{"compound": "TiIn", "space_group": "Pnma", "method": "r2SCAN", "net magnetization [μ_B/atom]": 0.00}
{"compound": "C₁₂H₈N₂O₉P₂VZn₂", "space_group": "P1̄, triclinic", "method": "r2SCAN+rVV10", "net magnetization [μ_B/atom]": 0.03}